DFT results

- Ni4Nb2O9 (Pbcn): r2SCAN+U magnetic moment 0.0 μB per atom
- Cs2NaTlF6 (Fm-3m), electrons: r2SCAN+SOC Seebeck coefficient at 300 K (doping 1e+18 per cm³) -462 μV/K, Seebeck coefficient at 300 K (doping 1e+19 per cm³) -268 μV/K, Seebeck coefficient at 300 K (doping 1e+20 per cm³) -103 μV/K, Seebeck coefficient at 300 K (doping 1e+21 per cm³) -25 μV/K
- KNaPrTaO5 (P4/nmm): DFT-r2SCAN electronic permittivity 3.27, ionic permittivity 8.93, refractive index 1.81, birefringence 0.053, reflectance below the gap 0.083, electronic polarisability 14.1 Å³ per formula unit
- GaAlTeS (P3m1): r2SCAN and r2SCAN+rVV10 (remark: signs depend on the cell's orientation) Pockels coefficient (r22) -1.65 pm/V, Pockels coefficient (r51) 1.51 pm/V, Pockels coefficient (r33) -1.09 pm/V, Pockels coefficient (r13) 0.65 pm/V
- tungsten dinitride (WN2) (P6422): DFT-HSE06 electronic permittivity 8.05, refractive index 2.84, birefringence 0.149, reflectance below the gap 0.229, electronic polarisability 10.4 Å³ per formula unit
- cubic Ca2Sn (Fm-3m), electrons: r2SCAN+SOC (remark: The undoped crystal's own electrons and holes change the coefficient by 10 μV/K or more up to 10¹⁹ per cm³ at 900 K, and the second set's often at heavier doping and lower temperature too. Those values hang on the gap, and on giving electrons and holes the same relaxation time. r2SCAN usually makes a gap too narrow. HSE06 gives these bands a gap of 0.93 eV) Seebeck coefficient at 300 K (doping 1e+18 per cm³) -482 μV/K, Seebeck coefficient at 300 K (doping 1e+19 per cm³) -287 μV/K, Seebeck coefficient at 300 K (doping 1e+20 per cm³) -118 μV/K, Seebeck coefficient at 300 K (doping 1e+21 per cm³) -34 μV/K
- parakeldyshite (Na2ZrSi2O7), holes: HSE06+SOC Seebeck coefficient at 300 K (doping 1e+18 per cm³) 672 μV/K, Seebeck coefficient at 300 K (doping 1e+19 per cm³) 474 μV/K, Seebeck coefficient at 300 K (doping 1e+20 per cm³) 278 μV/K, Seebeck coefficient at 300 K (doping 1e+21 per cm³) 98 μV/K
- AgAlSiO4 (I-4): DFT-r2SCAN strongest infrared line 978 cm-1, strongest infrared line's intensity 1593 km/mol, total infrared intensity 4444 km/mol, highest polar longitudinal frequency 1069 cm-1